(benzene)(1,3-cyclohexadiene)ruthenium adsorbed on bare α-MoO3(010), molecular adsorption, coverage 0.77 nm⁻² by r²SCAN+rVV10 (remark: the program warned about an electronic state; the gap nearly closes, so it's sensitive to the cell and method) → smallest interatomic distance between non-bonded adsorbate H and surface Mo atoms 3.25 angstrom, maximum change in Ru–C bond length upon adsorption 0.058 angstrom, largest change in C-C bond length on adsorption -0.025 angstrom